At the r2SCAN level, monoclinic Co3Ni2Ir2 [C2/m, #12] shows an electronic density of states N(E_F) with SO coupling of 0.79 per eV per atom and a cohesive energy including spin-orbit coupling of 5.10 eV/atom. At the r2SCAN level, tetragonal Au2In3Ga [P-4m2, #115] shows an electronic density of states N(E_F) with SO coupling of 0.31 per eV per atom. According to r2SCAN, hexagonal Hf3NiBe2Al3 [P-62m, #189] has an electronic density of states N(E_F) with SO coupling of 0.31 per eV per atom and a cohesive energy including spin-orbit coupling of 5.10 eV/atom. According to r2SCAN, Ni3Pt12Cu [P4/mmm] has an electronic density of states N(E_F) with SO coupling of 1.13 per eV per atom and a cohesive energy including spin-orbit coupling of 5.05 eV/atom. At the r2SCAN+rVV10 level, monoclinic La4SnGeTe2 [P2/m, #10] shows an electronic density of states N(E_F) with SO coupling of 0.12 per eV per atom. At the r2SCAN level, Ca3AuAl3Ge2 [P-62m] shows an electronic density of states N(E_F) with SO coupling of 0.13 per eV per atom. At the r2SCAN+rVV10 level, rhombohedral La8P3Te4Se [R-3m, #166] shows an electronic density of states N(E_F) with SO coupling of 0.39 per eV per atom. According to r2SCAN, trigonal CaAlIrO6 [P-31c, #163] has an electronic density of states N(E_F) with SO coupling of 0.30 per eV per atom and a cohesive energy including spin-orbit coupling of 5.20 eV/atom. According to r2SCAN+rVV10, monoclinic Ba2LaAl2Sb4 [C2/m, #12] has an electronic density of states N(E_F) with SO coupling of 0.43 per eV per atom. According to r2SCAN, tetragonal HfPdPt2 [P4/mmm, #123] has an electronic density of states N(E_F) with SO coupling of 0.07 per eV per atom. At the r2SCAN level, Hf2CoNi9 [P4/mmm] shows an electronic density of states N(E_F) with SO coupling of 0.73 per eV per atom and a cohesive energy including spin-orbit coupling of 5.10 eV/atom. At the r2SCAN+rVV10 level, monoclinic BiSn3S6 [P21/m, #11] shows an electronic density of states N(E_F) with SO coupling of 0.24 per eV per atom.